Pd4 Te1 [Fdd2, #43], (010) slab, 13.2 Å film by PBEsol -> vacuum work function 4.68 eV
niobium diarsenide [C2/m, #12], (100) slab, 8.1 Å film by PBEsol -> vacuum work function 4.60 eV
Ti2 W3, (0001) film, about 9 Å thick ({111} on the underlying cubic axes), with Al for the outermost Ti by r2SCAN -> average DOS within approximately ±0.2 eV of the Fermi level 0.995 states/eV per atom
Mo1 Se8 Ta1 W2 [Cm, #8], neutral tungsten monovacancy (VW) (site 2 of 2), 24-atom cell by r2SCAN+D3(BJ)-ATM -> average DOS within approximately ±0.4 eV of the Fermi level 0.227 states/eV per atom
Au2 In3 Ir1 Y3 [P-62m, #189] by PBEsol -> C33 112.4 GPa, C44 58.07 GPa, ν_VRH 0.324, polycrystalline longitudinal elastic wave velocity v_l 3.934 km s⁻¹, polycrystalline transverse sound velocity 2.009 km s⁻¹, θ_D from elastic constants 240.2 K
F6 Pd1 Ta1, oxygen dopant on a fluorine site (OF) (site 1 of 2) in a sheet, 1 in 24 by r2SCAN -> vacuum work function 6.23 eV
Cd4HgS4Se [Imm2] by HISS -> calculated band gap 1.78 eV
I1 K1 O6 Pt1 [P312, #149], (11-20) slab, 7.8 Å film by PBEsol -> ionization potential (IP) 6.27 eV
Al2 C2 La1 [P-3m1, #164] by PBEsol+SOC -> average DOS within approximately ±0.2 eV of the Fermi level 0.256 states/eV per atom
Se2 Ti3 [I4/mmm, #139] by HSE06+D3(BJ) (remark: doubtful: it includes the strain energy of another functional's geometry) -> formation energy per atom -1.06 eV atom⁻¹
antifluorite dirubidium oxide, neutral interstitial hydrogen atom (H_i), 24-atom cell by LDA (remark: doubtful) -> total magnetic moment per cell 0.111 Bohr magnetons, maximum site-projected spin moment 0.002 Bohr magnetons
TaPtAl [F-43m], neutral Al vacancy, 24-atom cell by r2SCAN -> average outward displacement of the defect's nearest neighbors 0.034 angstrom, maximum host-atom displacement Δr_max 0.034 angstrom
Ag2 Au4 Ca1 [I4/mmm, #139], (101) slab, 4.3 Å film by r2SCAN+SOC -> average DOS within approximately ±0.2 eV of the Fermi level 0.359 states/eV per atom
Rh3 Sn2 Y1 [P6mm, #183], neutral rhodium monovacancy (VRh), 36-atom cell by PBEsol -> average DOS within approximately ±0.4 eV of the Fermi level 0.360 states/eV per atom
SrHfV2O8 [P-3m1], neutral V interstitial, 36-atom cell by r2SCAN+D3(BJ)-ATM -> total magnetic moment per cell 5 Bohr magnetons, maximum site-projected spin moment 1.667 Bohr magnetons
Fe5 Ni3 Pd1 Pt1 [P4mm, #99], (110) slab, 5.5 Å film by r2SCAN (remark: doubtful) -> spin polarization ratio near the Fermi energy -63.91 %
Ba3 Sr1 [C2/m, #12], (100) slab, 15.3 Å film by HSE06 (remark: doubtful: it includes the strain energy of another functional's geometry) -> surface energy σ 0.29 J/m^2
InSbSe3, neutral Sb vacancy in a sheet, 35-atom cell, from the pure elements by LDA (remark: doubtful: it includes the strain energy of another functional's geometry) -> defect formation enthalpy ΔH_f 2.34 eV
O6 Sb1 Te1 Tl1 [P312, #149], (11-20) slab, 5.3 Å film by EV93 -> E_vac − E_CBM 3.66 eV
Be1 Se1 Te2 Zn2 [P3m1, #156], (11-20) slab, 4.1 Å film by r2SCAN -> calculated lowest direct bandgap 3.213 eV
chalcopyrite lithium gallium telluride [I-42d, #122] by r2SCAN+D3(BJ) (remark: doubtful: it includes the strain energy of another functional's geometry) -> formation energy per atom -0.73 eV atom⁻¹
wurtzite-stannite copper zinc silicon selenide, arsenic dopant on a zinc site (AsZn), 1 in 4 by LDA (remark: doubtful: it includes the strain energy of another functional's geometry) -> ΔE_sub 2.73 eV
Cs2 Li1 Sb1 [Cmcm, #63], (010) slab, 13.1 Å film by HSE06 -> E_vac − E_CBM 2.27 eV
Al4 Ni1 Pt3 [P4/mmm, #123], neutral nickel monovacancy (VNi), 32-atom cell, from the pure elements by MACE-MPA-0 (machine-learned potential) (remark: doubtful: it relaxed to a cell whose proportions differ from the given one's by over 8%) -> defect formation enthalpy ΔH_f 1.01 eV